Computed values

When the (11-22) surface of NaSrP [P-62m] is calculated with DFT (r2SCAN) (remark: perhaps lowered by a distortion), the γ_surf is 0.77 J m⁻².

When the (201) surface of Cs2Pb2O3 [I213] is calculated with r2SCAN+rVV10, the γ_surf is 0.51 J m⁻².

When the (111) face of cesium lithium thallium fluoride (Cs2LiTlF6) [Fm-3m] is calculated with DFT (r2SCAN) (remark: perhaps lowered by a distortion), the γ_surf is 0.56 J m⁻².

When the (111) face of Ce-Pd-Al compound CePd2Al2 [P4/nmm] is calculated with DFT (r2SCAN), the γ_surf is 1.38 J m⁻².

When the (011) face of ZrAsTe [Immm] is calculated with DFT (r2SCAN), the γ_surf is 0.35 J m⁻².

We ran r2SCAN+rVV10 on the (110) face of chalcopyrite LiInSe2 and found that its γ_surf is 0.56 J m⁻².

We ran DFT (r2SCAN) on the (11-20) face of TeO3 [R-3c] and found that its γ_surf is 1.40 J m⁻².

We ran DFT (r2SCAN) on the (101) face of Co-Ir compound CoIr5 [Cmmm] and found that its γ_surf is 2.90 J m⁻².

We ran r2SCAN+rVV10 on the (211) face of chalcopyrite ZnSnP2 and found that its γ_surf is 0.99 J m⁻².

We ran DFT (r2SCAN) on the (10-1) face of Sc6SbSe5 [C2/m] and found that its γ_surf is 0.45 J m⁻².

We ran DFT-PBEsol on the (1-10) face of Fe-Al compound Fe7Al12 [P-1] and found that its γ_surf is 2.09 J m⁻².

When the (10-1) surface of Na4Fe3AlO8 [P1] is calculated with DFT (r2SCAN) (remark: may be polar), the γ_surf is 1.19 J m⁻².

We ran DFT (r2SCAN) on the (40-1) face of titanium vanadium carbide (Ti2V3C4) [C2/m] and found that its γ_surf is 2.14 J m⁻².

When the (10-14) surface of CaAl2Sb2O7 [R32] is calculated with DFT (r2SCAN), the γ_surf is 0.97 J m⁻².

We ran DFT (r2SCAN) on the (110) face of scandium copper silicide (Sc2CuSi3) [Fmmm] and found that its γ_surf is 1.27 J m⁻².

We ran DFT (r2SCAN) on the (110) face of magnesium molybdenum nitride (Mg3MoN4) [Pmn21] and found that its γ_surf is 1.28 J m⁻².

When the (010) face of zinc beryllium telluride (ZnBe2Te3) [Imm2] is calculated with r2SCAN+rVV10, the γ_surf is 0.51 J m⁻².

We ran DFT (r2SCAN) on the (310) surface of FeSbO4 [I41md] (remark: may be polar) and found that its γ_surf is 1.39 J m⁻².

We ran r2SCAN+rVV10 on the (110) face of Gd-Ir-Hg compound Gd2IrHg [P4/mmm] and found that its γ_surf is 1.14 J m⁻².

When the (103) face of Sc-Ag-Al compound Sc3Ag4Al4 [Immm] is calculated with DFT (r2SCAN), the γ_surf is 1.31 J m⁻².

We ran DFT (r2SCAN) on the (001) face of CoTeO3 [Pbca] and found that its γ_surf is 0.45 J m⁻².

We ran DFT (r2SCAN) on the (10-12) surface of ZnMoN2 [P63mc] and found that its γ_surf is 2.20 J m⁻².

When the (10-14) surface of Ir2Ge3 [R-3c] is calculated with DFT (r2SCAN), the γ_surf is 1.14 J m⁻².

When the (11-20) face of Au-Tl compound Au7Tl2 [R-3m] is calculated with DFT (r2SCAN), the γ_surf is 0.58 J m⁻².

We ran DFT (r2SCAN) on the (001) face of manganese gallium germanide (Mn2GaGe) [I4mm] and found that its γ_surf is 1.24 J m⁻².

We ran DFT (r2SCAN) on the (0001) face of Pt-In compound Pt3In2 [P63/mmc] and found that its γ_surf is 1.05 J m⁻².

We ran DFT (r2SCAN) on the (211) face of Hf-V-Tc compound HfVTc [Imma] and found that its γ_surf is 2.85 J m⁻².

We ran DFT (r2SCAN) on the (211) face of Fe6GeB2 [Immm] and found that its γ_surf is 1.98 J m⁻².

We ran DFT (r2SCAN) on the (21-31) face of lithium calcium ruthenium oxide (LiCa3RuO6) [R-3c] (remark: may be polar) and found that its γ_surf is 1.33 J m⁻².

We ran DFT (r2SCAN) on the (100) face of Rh-Co-Sn compound Rh2CoSn [I4/mmm] and found that its γ_surf is 1.60 J m⁻².

We ran r2SCAN+rVV10 on the (100) face of Hg2P2O7·2H2O [P-1] and found that its γ_surf is 0.49 J m⁻².

We ran r2SCAN+rVV10 on the (311) face of β-GeTe and found that its γ_surf is 0.42 J m⁻².